[HSE06] Ga on Si's site near the interface of SiO2 on the polar faces of GaN, 2.0 Å into the amorphous SiO2 from interface 1, the Ga face, (0001), of GaN against SiO2, at a site bonded to 4 O (remark: one site in one model; involves a charge at which the stack's own anions bond to each other; this method missed its lab check): E_t − E_v (+1/0), GaN = 0.47 eV, trap depth below the GaN conduction band edge, +1/0 transition = 2.74 eV, trap energy E_T − E_V for the +1/0 transition, with respect to the a-SiO2 valence band = 1.52 eV, trap level (+1/0) below E_C of a-SiO2 = 5.95 eV
[HSE06] wurtzite zinc oxide, Na_{Zn}–Na_{Zn} center, charge -1, spin 1/2, about Cs symmetry, nucleus: Zn with 4 O at 1.93 to 2.00 Å, 4.59 Å from the atom with the most spin, mean of 2 alike (remark: the isotropic part lacks core polarization): smallest-magnitude principal value of the ⁶⁷Zn hyperfine tensor = -0.92 MHz, ⁶⁷Zn principal hyperfine coupling constant (intermediate in magnitude) = -1.35 MHz, ⁶⁷Zn A-tensor principal value (largest by magnitude) = -1.48 MHz
[rev-vdW-DF2//r2SCAN+rVV10] CuI(110), reaction Cu(py)* + pyridine(g) → Cu(py)2* (py = pyridine) at a top Cu atom (originally bonded to 3 I), 1.52 nm² cell (remark: not checked against measurements; a state may be metastable; crowded by its periodic images; includes a rearrangement of the surface): ΔE_uptake of the ligand = -0.59 eV
[optB86b-vdW on r2SCAN geometries] tetragonal Ta (tantalum) in P4_2/mnm, Pd_{i} migration (remark: the same calculation in r2SCAN missed its lab check): maximum saddle-point energy along the path, referenced to the guest atom on a substitutional site = 4.38 eV
[r²SCAN] Mo in Im-3m, Ni-C pair (Ni on Mo's site and interstitial C), 108-site supercell, 3.59 Å apart, sharing 2 host neighbours, C beside 6 Mo: shortest carbon-molybdenum distance = 1.95 angstrom
[RPBE//rev-vdW-DF2] SiH3N(CH3)2* dissociation into SiH2N(CH3)2* and H* on Si-terminated NbSi2(10-12) with 5.2 preadsorbed I atoms per nm², slab area 1.53 × 10⁻¹⁴ cm² per cell (remark: an adsorbed state may be short-lived; the surface itself rearranges; the layer rearranges into a higher form than its reference, and a lower one may exist; no saddle, as the path falls straight to the products; the reactant is unbound in this method, so this means little; the top lies below the separated reactants or products): top of the proposed energy profile, referenced to the adsorbed reactant = -0.41 eV
[LDA on r2SCAN+rVV10 geometries] t-Hf0.5Zr0.5O2 (101) slab in vacuum (P42/nmc, 6 cation layers), indexed on a 3.6 × 3.6 × 5.2 Å cell, Hf and Zr in alternate planes, with 2 H2O taken up on each face, doped with 1 Si for Hf per 45 Å² cell, dopants in the second cation layer at the face with the higher vacuum level before doping (remark: the same calculation in r2SCAN+rVV10 missed its lab check): segregation energy E_seg with respect to the middle of the film (negative values favor segregation) = -0.275 eV per Si
[r²SCAN] cubic Cu3 Pd1(111) slab in Pm-3m, L1₂, 17.0 Å slab, relaxed 1×1 cell, cleaved between planes 2.12 Å apart, mixed Cu–Pd termination on both faces, Cu atom 2.13 Å below the top atom: outward displacement from the ideal bulk position = 0.01 angstrom, magnitude of the lateral shift from the unrelaxed bulk position = 0.01 angstrom, Bader effective charge Q = 0.15 e, nearest-neighbour Cu-Cu distance = 2.55 angstrom
[r2SCAN+rVV10//rev-vdW-DF2] adsorbed chlorine atoms on the Al/Cu-terminated η2-CuAl(001) surface, indexed with b < c < a, slab area 1.23 × 10⁻¹⁴ cm² per cell (remark: not checked against measurements; the surface itself rearranges; may be far too high, as forms that rebuild the surface were set aside): adlayer formation energy per adsorbate at 10.6/nm², with gas-phase Cl2 as the reference state = -2.23 eV
[HSE06] anatase titanium dioxide in I4_1/amd, Co_{Ti}, charge +2, spin 3/2, about C1 symmetry, nucleus: O with 3 Ti at 1.91 to 2.00 Å, 4.19 Å from the atom with the most spin (remark: a lower, rearranged state exists): oxygen-17 hyperfine interaction tensor eigenvalue closest to zero = -0.40 MHz, oxygen-17 hyperfine interaction tensor eigenvalue with the middle absolute value = -0.43 MHz, ¹⁷O principal hyperfine coupling constant (largest in magnitude) = -5.63 MHz, core-polarization contribution to the ¹⁷O isotropic hyperfine coupling constant = 1.36 MHz
[r²SCAN] theta-Al2O3 in C2/m, Fe migration by the interstitial mechanism, path: the lowest for long-range travel along one line, charge +1 (remark: the supercell may bias an open shell's anisotropy; not checked against measurements): activation energy for migration under hydrostatic strain, volume change -1.5% = 0.252 eV, activation energy for migration under hydrostatic strain, volume change +1.5% = 0.245 eV, activation energy for migration under -2% biaxial strain in the (001) plane = 0.225 eV, activation energy for migration under +2% biaxial strain in the (001) plane = 0.253 eV, diffusion barrier under uniaxial [100] loading, strain -1% = 0.255 eV, diffusion barrier under uniaxial [100] loading, strain +1% = 0.243 eV
[DD-r2SCAN] alpha-quartz germanium dioxide, Al_{Ge}–N_{O} center, most favourable atomic arrangement for each defect charge (remark: not checked against measurements): relaxation volume of the defect with charge 0 = 9.4 Å3